DFT results

Within PET-OMAD-S+D3(BJ) (machine-learned potential), Mg4Si3GeN8 in P1, triclinic ([010] axis strained uniaxially by -1.2%) is found to have a strain energy of 1.127 meV atom⁻¹ and a tension-positive uniaxial stress of -2.723 GPa. Within GGA-PBEsol, ScZnRhO4 in Imma (+1.5% biaxial strain in the (100) plane, other dimensions held) is found to have a strain energy of 5.707 meV atom⁻¹ and a mean biaxial stress (tension positive) of 5.287 GPa. AlB2N3 in Cmc21, orthorhombic ((001)-plane biaxial strain: +3%, cell clamped out of plane) was studied in PET-OMat-S (machine-learned potential), where its strain energy equals 29.64 meV atom⁻¹ and its mean biaxial stress (tension positive) equals 20.18 GPa. Within rVV10, ordered InSe0.25S0.75 in Cm, monoclinic (ε_biax = +1% in the (100) plane) is found to have a strain energy of 1.317 meV atom⁻¹ and a mean biaxial stress (tension positive) of 0.725 GPa. In2Ga3As2Sb3 in R3m, rhombohedral (ε_biax = +1% in the (10-10) plane) was studied in GAM, where its strain energy equals 1.278 meV atom⁻¹ and its mean biaxial stress (tension positive) equals 0.782 GPa. WSSe in R3m, rhombohedral (ε_biax = +0.5% in the (0001) plane) was studied in LDA, where its strain energy equals 0.715 meV atom⁻¹ and its mean biaxial stress (tension positive) equals 1.367 GPa. Within PBEsol+D3(BJ), CaAl2S4 in R-3m, rhombohedral (+3% shear deformation between [1-100] and [0001]) is found to have a strain energy of 0.848 meV atom⁻¹ and a shear stress τ of 0.425 GPa. Within WC, PbHfO3 in R3m, rhombohedral ((0001)-plane biaxial strain: -2.25%, cell clamped out of plane) is found to have a strain energy of 17.92 meV atom⁻¹ and a mean biaxial stress (tension positive) of -9.123 GPa. Within PET-MAD-S 1.6 (machine-learned potential), In2Ga2Sb3As in P3m1, trigonal (ε_biax = -3% in the (0001) plane) is found to have a strain energy of 17.09 meV atom⁻¹ and a mean biaxial stress (tension positive) of -3.106 GPa. Within r²SCAN, CdHg3STe3 in Amm2, orthorhombic (ε_biax = -0.8% in the (001) plane) is found to have a strain energy of 0.508 meV atom⁻¹ and a mean biaxial stress (tension positive) of -0.312 GPa. ordered GaTe0.75Se0.25 in Pm, monoclinic (+4.5% shear deformation between [100] and [010]) was studied in r2SCAN+D3(BJ), where its strain energy equals 5.844 meV atom⁻¹ and its shear stress τ equals 1.432 GPa. BeCd3S2Se2 in R3m, rhombohedral ((10-10)-plane biaxial strain: +1%, cell clamped out of plane) was studied in r2SCAN+rVV10, where its strain energy equals 2.158 meV atom⁻¹ and its mean biaxial stress (tension positive) equals 1.422 GPa. Within PET-OMat-S (machine-learned potential), rhombohedral BiFeO3 ((10-10)-plane biaxial strain: +2%, cell clamped out of plane) is found to have a strain energy of 6.739 meV atom⁻¹ and a mean biaxial stress (tension positive) of 3.894 GPa. ordered Hg0.6Zn0.4Te in I-4m2, tetragonal ([001] axis strained uniaxially by +2.4%) was studied in r2SCAN+D3(BJ), where its strain energy equals 1.707 meV atom⁻¹ and its tension-positive uniaxial stress equals 0.737 GPa. BaSr3SbBr5 in Imm2, orthorhombic (ε_biax = -0.8% in the (010) plane) was studied in PET-OMat-S (machine-learned potential), where its strain energy equals 0.743 meV atom⁻¹ and its mean biaxial stress (tension positive) equals -0.385 GPa. Within PET-MAD-S 1.6+D3(BJ) (machine-learned potential), BSiPN4 in R3, rhombohedral (ε_biax = +4.5% in the (10-10) plane) is found to have a strain energy of 64.50 meV atom⁻¹ and a mean biaxial stress (tension positive) of 18.65 GPa. ZrTiTe4 in P2/m (-1.2% biaxial strain in the (100) plane) was studied in LDA, where its strain energy equals 2.638 meV atom⁻¹ and its mean biaxial stress (tension positive) equals -1.254 GPa. Within r²SCAN, Cd2SnSiP4 in I-4, tetragonal (ε_biax = -2.4% in the (110) plane) is found to have a strain energy of 11.60 meV atom⁻¹ and a mean biaxial stress (tension positive) of -3.346 GPa. Within Stillinger-Weber (force field), 2H-ZnSe (+1% strain along [11-20], no Poisson relaxation) is found to have a strain energy of 0.723 meV atom⁻¹ and a tension-positive uniaxial stress of 1.033 GPa. Ca3LaFe4C4 in I4mm (-1% biaxial strain in the (100) plane) was studied in SevenNet-0 (machine-learned potential), where its strain energy equals 1.008 meV atom⁻¹ and its mean biaxial stress (tension positive) equals -0.987 GPa. Within r2SCAN+rVV10, CsKIn2Pb2 in P4mm, tetragonal (+3.38% shear deformation between [100] and [001]) is found to have a strain energy of 0.634 meV atom⁻¹ and a shear stress τ of 0.166 GPa. ZrSn3S7Se in P3m1, trigonal (+2.25% shear deformation between [11-20] and [1-100]) was studied in r2SCAN+D3(BJ), where its strain energy equals 1.861 meV atom⁻¹ and its shear stress τ equals 1.136 GPa. Within r2SCAN+rVV10, GaSnSe3 in P-31m (-0.75% biaxial strain in the (0001) plane) is found to have a strain energy of 1.303 meV atom⁻¹ and a mean biaxial stress (tension positive) of -1.063 GPa. wurtzite GaAs in P63mc, hexagonal (+2.25% shear deformation between [0001] and [11-20]) was studied in bond-order (force field), where its strain energy equals 1.356 meV atom⁻¹ and its shear stress τ equals 0.841 GPa.